DD-r²SCANH+SOC gives zinc fluorozirconate (ZnZrF6) (R-3) a computed energy band gap of 12.3 eV.

r²SCAN gives Cu4Co4Pt2MnNi (I4/mmm) a computed energy band gap of 0.0 eV.

M06-SX predicts that Zn4Sb2IBr (I-4) (keeping the Zn4As2IBr lattice) has a computed energy band gap of 2.2 eV.

rev-vdW-DF2 predicts that InAlPSb (R3m) (keeping the InAlAsSb lattice) has a computed energy band gap of 0.0 eV.